Simulation summary

compound  symmetry  system  functional  remark  result
InAl₃Bi₄  P3m1, no. 156  lattice fixed to that of InAl₃Sb₄  DFT-PBEsol  without LO-TO splitting  highest-frequency Γ mode without LO–TO splitting 316 cm-1
CsRbKIrBr₆  F4̄3m, no. 216  -  rev-vdW-DF2  -  direction-averaged hole mass mh (harmonic mean) 2.465 mₑ; polycrystalline shear modulus in the Voigt-Reuss-Hill approximation 9.15 GPa; isotropic Young's modulus in the Voigt–Reuss–Hill (VRH) scheme 23.72 GPa; maximum phonon frequency at Γ (simulation cell) 224.4 cm-1; Poisson's ratio from the Hill-averaged bulk and shear moduli 0.296
NaLi3O2  P-4m2  -  PET-MAD-S 1.6+D3(BJ) (machine-learned potential)  without LO-TO splitting  highest-frequency Γ mode without LO–TO splitting 645 cm-1
CsZnSb  R3m, no. 160  -  DFT (LDA)  -  lowest optical phonon frequency at Γ (imaginary shown as negative) 45.37 cm-1
Sc₃InN₄  Pmmm, no. 47  -  DFT-HSE06  -  calculated band gap Eg 1.8 eV
Rh₄AgLi  Pmmm, no. 47  shear strain of +1.2% between the [010] and [001] directions  MACE-MPA-0 (machine-learned potential)  -  strain energy 0.466 meV atom⁻¹; τ_shear 0.865 GPa
BaLu2ZnSe5  I4/mcm  -  DFT-r2SCAN  doubtful  electron effective mass m* 0.39 mₑ
HfV2CN2  I4mm  -  MACE-MPA-0 (machine-learned potential)  -  atomic volume 10 Å3/atom